With r²SCAN on HSE06 geometries, we obtain for the point defect Au_{Si} in β-SiC (3C polytype, charge +2, spin 1/2, about C3v symmetry, nucleus: C with 3 Si at 1.88 Å and 1 Au at 2.10 Å, with the most spin) (remark: in a test radical the isotropic part was over 25% off the all-electron value) an A_iso(¹³C) of 58.6 MHz and an axial component b of the carbon-13 hyperfine tensor (A∥ = a + 2b) of 35.3 MHz.

With DD-PBE0 on HSE06 geometries, we obtain for the C_{i}–Ge_{C} center in cubic diamond (C) (charge +1, spin 1/2, about C1 symmetry, nucleus: C with 3 C at 1.52 Å and 1 Ge at 1.81 Å, 4.12 Å from the atom with the most spin) an A_iso(¹³C) of 15.0 MHz, an axial component b of the carbon-13 hyperfine tensor (A∥ = a + 2b) of 3.23 MHz and a ∫(ρ↑ − ρ↓) dV over the atom's Voronoi cell of 0.024 electrons.